Crystal & Case & Theory & Remark & ⁷¹Ga quadrupolar coupling constant C_Q [MHz] & Quadrupolar asymmetry parameter η$_Q$ \\
\hline
a-InGaZnO$_4$ model prepared by cooling at 3 K/ps & Ga atom (neighbours O at 1.81, 1.82 and 1.86 Å; H at 1.61 Å; nearest metal Zn at 2.98 Å; 1.61 Å from the defect) at an O vacancy holding one H (charge +1; as H on metal; the missing O was bonded to 2 Ga and 1 Zn; nearest metals Ga at 1.7 Å, Zn at 1.8 Å, Ga at 2.1 Å, Zn at 3.6 Å and In at 3.6 Å) & HSE06 on r2SCAN geometries & such values missed their lab check; a learned potential made the glass; includes a lasting rearrangement of the glass & -10.7 & 0.69 \\